First-principles data

Q: What does DFT-LDA give for a (110)-oriented ScFeAl2 surface (P4/mmm, tetragonal) (8.3 Å thick layer) (remark: doubtful: it includes the strain energy of another functional's geometry)?
A: The surface energy is 1.84 J/m2.

Q: What does SevenNet-l3i5 (machine-learned potential) give for MnW3Fe2B4 (Amm2, orthorhombic)?
A: The shear modulus (Hill average) is 109.6 GPa, the Young's modulus (Hill average) is 294.6 GPa, the highest zone-centre vibration of the computed cell is 684.3 cm⁻¹, the energy of mixing from Mn2FeB2 and W2FeB2 in the P4/mbm structure is 13.99 meV/atom, the Poisson's ratio (Hill average) is 0.344 and the longitudinal speed of sound in a polycrystal is 6.089 km/s.

Q: What does HSE12s give for a (10-10)-oriented Sc2RhGa3 surface (P63/mmc, hexagonal) (9.1 Å thick layer)?
A: The work function is 3.56 eV.

Task: estimate the DFT-LDA result for a 2D form of MgSn3O4 (C2/m, monoclinic) (thickness of 2 layers).
Answer: ionization energy 4.73 eV

Task: estimate the r2SCAN meta-GGA result for the point defect V(As)[0] in ordered In0.25Al0.75P0.75As0.25 (Cm, monoclinic) (cell size N_atoms = 48).
Answer: net spin moment of the cell 1 μB and largest spin moment on one atom 0.093 μB

Task: estimate the TM result for the point defect V(Ti)[0] in TiIr2Cu (P4/mmm, tetragonal) (cell size N_atoms = 32).
Answer: density of states within about 0.4 eV of the Fermi level 0.847 states/eV per atom

Task: estimate the r2SCAN+rVV10 result for the point defect Sb(Co)[0] in RhCo3Sb12 (R-3, rhombohedral) (32-atom simulation cell, with respect to the elemental phases) (remark: doubtful: it includes the strain energy of another functional's geometry).
Answer: defect formation energy 3.76 eV

Q: What does mBEEF give for ordered HfSn0.5Ge0.5O4 (I-4m2, tetragonal)?
A: The hole mass (harmonic mean over directions) is 1.602 m_e.

Task: estimate the DFT (PBEsol) result for the point defect Se(Br) in CaHSBr (P63mc, hexagonal) (substituted fraction x = 1/18).
Answer: net spin moment of the cell 1 μB and largest spin moment on one atom 0.619 μB

Task: estimate the PBEsol+D3 result for the point defect Na(Rb) in α-rubidium azide (substituted fraction x = 1/8).
Answer: calculated widest gap near the Fermi level 4.150 eV and calculated gap between filled and empty levels 4.150 eV

Task: estimate the HSE06 hybrid DFT result for the (0001) surface of CaSn2Bi2 (R-3m) (8.9 Å film).
Answer: electron affinity 3.52 eV

Q: What does rMS-RPBEl give for a (100)-oriented V2WCr3 surface (Cmmm, orthorhombic) (6.2 Å thick layer)?
A: The density of states within about 0.2 eV of the Fermi level is 1.326 states/eV per atom.